DFT-LDA gives Au3AgZn4 [R-3m, No. 166] (+3.38% shear deformation between [0001] and [11-20]) a D(E) averaged from about 0.2 eV below to about 0.2 eV above E_F of 0.240 states/eV per atom. HSE06 hybrid DFT gives InZn5 [P4/mmm, No. 123] a calculated E_g of 0.00 eV.